Compound & Symmetry & System & Functional & Remark & Result \\
\hline
Hf3NiCo2 & P-3m1 & - & PET-OMat-S (machine-learned potential) & without LO-TO splitting & top optical phonon 167 cm-1 \\
Zr2CoNi3Ge3 & Amm2 & +1% biaxial strain in the (001) plane & HSE06 & - & density of states within about 0.2 eV of the Fermi level 0.428 states/eV per atom; energy relative to the unstrained cell 3.077 meV/atom; mean in-plane stress, positive in tension 3.472 GPa \\